First-principles data

crystal  system  functional  remark  ε_∞ (mean)
HfO₂:(Gd,F) in the polar Pca2₁ phase, 6.25% cation-site Gd and 3.12% anion-site F  fully relaxed Hf₃₀Gd₂O₆₂F₂ supercell, one special quasi-random structure  HSE06  not checked against measurements  4.33
tetragonal (P42/nmc) phase of HfO₂ doped with Cr on 18.8% of cation sites, with 4.69% of the O sites vacant for charge compensation  fully relaxed Hf₂₆Cr₆O₆₁ supercell, one special quasi-random structure  r2SCAN  not checked against measurements; the tetragonal cell is distorted, and is tetragonal only on average  4.86
tetragonal (P42/nmc) phase of Hf₀.₅Zr₀.₅O₂ doped with Mg on 6.25% of cation sites, with 3.12% of the O sites vacant for charge compensation  fully relaxed Hf₁₅Zr₁₅Mg₂O₆₂ supercell, one special quasi-random structure  PBEsol  not checked against measurements; the tetragonal cell is distorted, and is tetragonal only on average  5.20
polar orthorhombic (Pca21) ZrO2 with Nb on 12.5% of the cation sites and N on 6.25% of the anion sites  stress-free, one quasi-random Zr28Nb4O60N4 cell  HSE06  not checked against measurements  5.06
polar orthorhombic (Pca21) ZrO2 with Y on 6.25% of the cation sites, Ti on 3.12% of the cation sites and compensating vacancies on 1.56% of the O sites  stress-free, one quasi-random Zr29Y2TiO63 cell  r²SCAN+rVV10  not checked against measurements  5.01
Ga/Nb co-doped tetragonal HfO₂ (P42/nmc) with 12.5% Ga and 12.5% Nb on the cation sites  fully relaxed Hf₂₄Ga₄Nb₄O₆₄ supercell, one special quasi-random structure  r²SCAN+rVV10  not checked against measurements; the tetragonal cell is distorted, and is tetragonal only on average; the cell is held, and may deform if free  4.83
tetragonal (P42/nmc) phase of HfO₂ doped with Cr on 6.25% of cation sites, with 1.56% of the O sites vacant for charge compensation  fully relaxed Hf₃₀Cr₂O₆₃ supercell, one special quasi-random structure  HSE06  not checked against measurements; the tetragonal cell is distorted, and is tetragonal only on average  4.38
Sc/Ta co-doped tetragonal Hf₀.₅Zr₀.₅O₂ (P42/nmc) with 3.12% Sc and 3.12% Ta on the cation sites  fully relaxed Hf₁₅Zr₁₅ScTaO₆₄ supercell, one special quasi-random structure  r2SCAN  not checked against measurements  4.92